DFT results

crystal  space group  case  theory  remark  result
double perovskite Ba2NiOsO6  -  neutral O monovacancy (V_{O}), at the O-rich extreme  r²SCAN  -  formation enthalpy 3.4 eV
HfZrP  Pnma  (101) surface  the study of adsorption in HSE06+D4 (starting from r²SCAN's structures)  -  HSE06+D4 adsorption energy of hydrogen -1.50 eV
LaAg2Bi2  Cmcm  -  HSE06 with spin-orbit coupling  -  calculated band-gap energy 0.0 eV
hexagonal MgRuB  P6222, #180  -  r²SCAN+rVV10  -  formation energy per atom 0.0 eV/atom
(100) cubic Ba2ScPaO6 surface  Fm-3m, #225  -  the study of adsorption in HSE06 (starting from r²SCAN's structures)  -  HSE06 adsorption energy of CO -0.20 eV
Sc4Mg3Fe  P4/mmm  -  r²SCAN  -  volume per atom 22 Å³ per atom
(100) orthorhombic Ba2Pt5Ge3 surface  Ibam, #72  -  RPBE  on (100), with the saddle 2.04 eV below the gas  dissociative adsorption barrier of gas-phase O2 (RPBE) 0.00 eV
MgZnSeS  P3m1  Ag on Mg's site  the study of a defect (r²SCAN, against HSE06's band edges, with one trapped carrier's self-interaction removed)  -  E_form (mid-gap Fermi level, growth conditions favoring the defect) 0.24 eV
(0001) trigonal Ti3VC2Sb2 surface  P3m1, #156  -  RPBE  -  E_ads(N) from RPBE -0.77 eV
(10-11) hexagonal Gd2Ni3Si surface  P63/mmc, #194  -  r²SCAN  -  surface energy σ 1.4 J m-2
monoclinic HfPd5  C2/m, #12  -  r²SCAN+rVV10  -  density ρ 12.78 g/cm³; energy relative to competing phases 62 meV per atom; atomisation energy per atom 5.40 eV/atom; Fermi-level density of states 0.40 per eV per atom
tetragonal NiRuGa2  P4/mmm, #123  -  RPA on RPBE's orbitals, for r²SCAN's lowest face  -  surface energy in the random phase approximation 1.69 J m-2
cubic HfOS  P213, #198  -  r²SCAN  -  density ρ 8.23 g/cm³; energy relative to competing phases -3 meV per atom; atomisation energy per atom 6.88 eV/atom
monoclinic Sc2CuSi  P21/m, #11  -  r²SCAN+rVV10  -  formation energy per atom -0.6 eV/atom
cubic PbUF6  Fm-3m, #225  -  HSE  -  calculated lowest direct bandgap 3.61 eV; calculated band gap with SOC 3.22 eV
YPt2B  P6222  (11-20) surface  r²SCAN  -  surface energy σ 1.7 J m-2